{"compound": "Er3NiPd", "space_group": "R3", "method": "r2SCAN", "bulk modulus [GPa]": 72}
{"compound": "TlGeCl3", "space_group": "Pc", "method": "r2SCAN+rVV10", "D_calc [g/cm^3]": 4.49, "cohesive energy [eV per atom]": 3.15}
{"compound": "scandium gallium oxide ScGa3O6", "space_group": "Cm", "system": "H at an interstitial site (H_i)", "method": "the study of a defect (r2SCAN, against HSE06's band edges)", "energy of formation of the defect with the Fermi energy at the gap centre, in the growth limit that favours it [eV]": 0.16}
{"compound": "lanthanum tungsten nitride La2WN3", "space_group": "Immm", "system": "neutral N vacancy (V_N), N-rich", "method": "r2SCAN", "formation energy E_f [eV]": 2.6}